DFT results

## Ge3As4 [P-43m]
revTPSS results
remark: doubtful: the gap is so narrow that the bands may be crossed or inverted
calculated E_gap: 0.07 eV

## BaPbTi₂O₆ [Fm3̄m], 16 GPa
DFT-PBE results
calculated E_gap: 1.83 eV

## VFeSb [F-43m], on the lattice of NbFeSb
WC results
bulk modulus: 59 GPa

## Ni2In-type magnesium stannide
RPBE results
remark: doubtful
DOS near E_F (about ±0.2 eV): 0.335 states/eV per atom

## Ce₄AuCdCu₂ [Pmmm]
PET-OMat-S (machine-learned potential) results
formation enthalpy: -0.22 eV atom⁻¹

## ordered TiSi₀.₅Ge₀.₅ [C2/m], +2% biaxial strain in (001), no Poisson relaxation
DFT-PBEsol results
remark: doubtful
average Fermi velocity: 3.584 10⁵ m/s

## FeCoNi₂ [Fm3̄m]
r2SCAN+rVV10 results
mean atomic volume: 11.1 Å³/atom

## AgGaZr₂O₆ [P4/mmm]
DFT-PBEsol results
formation enthalpy: -1.94 eV atom⁻¹

## Mn3Ir2Al3 [P-6m2]
DFT-PBEsol results
DOS near E_F (about ±0.2 eV): 0.581 states/eV per atom
spin polarization ratio near the Fermi energy: -32.29 %
largest local magnetic moment (spin contribution): 3.192 μB

## La₂PtTiS₆ [Fm3̄m]
DFT-PBEsol results
calculated E_gap: 0.00 eV

## HfZrCN [P3m1], +2.4% uniaxial strain along [1-100]
DFT-PBE results
calculated E_gap: 0.00 eV

## Ta₃NiSi₄ [Pm], -3% equibiaxial strain in (001)
RPBE results
mean atomic volume: 15.0 Å³/atom

## LaAlH6 [R-3m], +1% biaxial strain in the (0001) plane
DFT-HSE06 results
calculated E_gap: 3.35 eV

## InAlO₃ [R3c]
PBE0 results
calculated E_gap: 4.59 eV

## epsilon-ditungsten carbide, -2.25% equibiaxial strain in (0001)
rSCAN results
calculated E_gap: 0.00 eV
measured: unstrained W2C (orthorhombic, Pbcn): band gap = 0 eV (metallic, no gap)

## ScCrSi₃ [Cmmm]
DFT-PBE results
largest local magnetic moment (spin contribution): 1.080 μB

## Ga₂AlSb₃ [P3m1]
GW (G₀W₀@PBE) results
calculated min. direct gap: 0.866 eV

## tetragonal lanthanum oxychloride [P4/nmm]
HSEsol results
calculated E_gap: 5.67 eV

## ordered Ta₀.₅Nb₀.₅N [P3̄m1]
DFT-PBE results
bulk modulus: 317 GPa

## Co2Cu [I4/mcm]
DFT-PBE results
DOS near E_F (about ±0.2 eV): 1.098 states/eV per atom
spin polarization ratio near the Fermi energy: -71.20 %
largest local magnetic moment (spin contribution): 1.672 μB

## SrPbZr₂O₆ [Pmm2], +1.6% equibiaxial strain in (010)
DFT-PBE results
remark: doubtful
harmonic average of the effective mass of holes over crystal directions: 1.927 m₀

## PbHfS₃ [Pnma]
GLLB-SC results
calculated E_gap: 2.59 eV

## TiHfCN [P4/mmm], -2% biaxial strain in the (001) plane
MS2 results
calculated E_gap: 0.00 eV

## GdScTe₂ [R3̄m], uniaxial strain ε = -1.6% along [11̄00]
DFT-r2SCAN results
average Fermi velocity: 4.596 10⁵ m/s
largest local magnetic moment (spin contribution): 6.846 μB